Simulation summary

- amorphous InGaZnO$_{4}$ cooled from the melt at 270 K/ps, O atom (bonded to 2 In, 1 Ga and 1 Zn; 3.94 Å from the defect) at interstitial H (charge -1; as a hydroxyl; nearest metals Zn at 2.5 Å, In at 2.7 Å, Ga at 2.9 Å, In at 3.0 Å and In at 3.0 Å): HSE06 on r2SCAN geometries (remark: such values missed their lab check; a learned potential made the glass; it may ionize in a larger cell; metals trap two of the electrons, and in HSE06 such forms are almost never as stable as charge +1) ¹⁷O quadrupole coupling constant (C_Q) 3.16 MHz